First-principles data

## MgTaPt2 [P4/mmm]
PBEsol results
formation enthalpy: -0.75 eV/atom

## IrCoGe2 [Fm-3m]
r2SCAN results
formation enthalpy: 0.03 eV/atom

## ordered W0.1Mo0.9 [P4/mmm]
PET-OMAD-S (machine-learned potential) results
formation enthalpy: 0.00 eV/atom

## ordered BiSe0.5S1.5 [Cm]
r²SCAN+rVV10 results
remark: doubtful: it includes the strain energy of another functional's geometry
formation enthalpy: -0.41 eV/atom